An As-for-P substitution (As_{P}) in Pt3YP (Pm) (1 in 6) was studied in DFT (r2SCAN), where its density of states within about 0.4 eV of the Fermi level equals 0.461 states/eV per atom.
A neutral Ge-site vacancy (V_{Ge}) (site 2 of 4) in NiCo3Ge8 (C2) (36-atom cell) was studied in DFT (PBEsol), where its density of states within about 0.4 eV of the Fermi level equals 0.450 states/eV per atom.
Within hybrid DFT (HSE06), a Zn-for-Ir substitution (Zn_{Ir}) (8-fold site) in Al4NiPtIr2 (P4mm) (1 in 8) is found to have a density of states within about 0.4 eV of the Fermi level of 0.226 states/eV per atom.
Within DFT (PBEsol), GaFe (R-3m) is found to have a density of states within about 0.4 eV of the Fermi level of 0.748 states/eV per atom, a spin polarisation near the Fermi level of -30.54 % and a largest spin moment on one atom of 2.068 μB.